{"compound": "IrCoAl2", "space_group": "P4/mmm", "system": "Au substituting for Co, 25% Au", "method": "r2SCAN meta-GGA", "density of states within about 0.4 eV of the Fermi energy [states/eV per atom]": 0.220, "spin polarisation in the vicinity of the Fermi level [%]": 34.96, "total magnetization of the cell [μ_B]": 2.902, "maximum site-projected spin moment [μ_B]": 1.180}
{"compound": "CoNiSi₄", "space_group": "R3̄m", "system": "neutral silicon-on-cobalt antisite (Si_Co), supercell size: 24 atoms", "method": "DFT (PBEsol)", "density of states within about 0.4 eV of the Fermi energy [states/eV per atom]": 0.259}
{"compound": "SrCu2Sb2", "space_group": "P4/nmm", "system": "Bi substituting for Sb (5-fold site), 12.5% Bi", "method": "vdW-DF-cx", "remark": "doubtful", "density of states within about 0.4 eV of the Fermi energy [states/eV per atom]": 0.249}
{"compound": "1T-TiSe₂", "system": "niobium dopant on a titanium site (Nb_Ti), biaxial ε∥ = -3.6% on (0001), doping level 1/9", "method": "r2SCAN meta-GGA", "density of states within about 0.4 eV of the Fermi energy [states/eV per atom]": 0.327}
{"compound": "SnMoSe₄", "space_group": "P6̄m2", "system": "antimony dopant on a tin site (Sb_Sn), 1-in-4 replacement", "method": "rev-vdW-DF2", "density of states within about 0.4 eV of the Fermi energy [states/eV per atom]": 0.360}
{"compound": "ZrRe₂", "space_group": "P6₃/mmc", "method": "r2SCAN meta-GGA", "density of states within about 0.4 eV of the Fermi energy [states/eV per atom]": 0.862}
{"compound": "Zr₄CdAlC₂", "space_group": "P6̄m2", "system": "gallium dopant on an aluminum site (Ga_Al), biaxial ε∥ = -0.75% on (0001), doping level 1/4", "method": "DFT (PBE)", "density of states within about 0.4 eV of the Fermi energy [states/eV per atom]": 0.544}
{"compound": "alpha-LaC₂", "system": "barium dopant on a lanthanum site (Ba_La), 1-in-8 replacement", "method": "DFT (PBE)", "density of states within about 0.4 eV of the Fermi energy [states/eV per atom]": 0.326}
{"compound": "Si₇GeC₃Sn₃", "space_group": "Cm", "method": "SCAN", "density of states within about 0.4 eV of the Fermi energy [states/eV per atom]": 0.110}
{"compound": "γ-MgAgSb", "method": "r2SCAN+SOC", "density of states within about 0.4 eV of the Fermi energy [states/eV per atom]": 0.124}
{"compound": "Zr₃CN", "space_group": "R3c", "system": "oxygen dopant on a carbon site (O_C), 1-in-6 replacement", "method": "r2SCAN meta-GGA", "density of states within about 0.4 eV of the Fermi energy [states/eV per atom]": 0.543}
{"compound": "RhCuAl₄", "space_group": "I422", "method": "DFT (PBEsol)", "density of states within about 0.4 eV of the Fermi energy [states/eV per atom]": 0.416}
{"compound": "ordered Ta₀.₄Nb₀.₆N", "space_group": "P6̄m2", "system": "neutral missing niobium atom (v_Nb) (site 2 of 2), supercell size: 40 atoms", "method": "AM05", "density of states within about 0.4 eV of the Fermi energy [states/eV per atom]": 0.226}
{"compound": "ZrNbMo₄S₁₂", "space_group": "Cm", "method": "PBE+D3(BJ)", "density of states within about 0.4 eV of the Fermi energy [states/eV per atom]": 0.422, "mixing energy relative to NbMo₂S₆ and ZrMo₂S₆ in the Cm structure [meV atom⁻¹]": 2.543}
{"compound": "Ti₃Co₃Ge₂Si", "space_group": "P3", "method": "rev-vdW-DF2", "density of states within about 0.4 eV of the Fermi energy [states/eV per atom]": 0.758}
{"compound": "Zr₂As₃Se", "space_group": "P4mm", "system": "neutral arsenic-on-selenium antisite (As_Se), supercell size: 24 atoms", "method": "DFT (PBE)", "density of states within about 0.4 eV of the Fermi energy [states/eV per atom]": 0.252}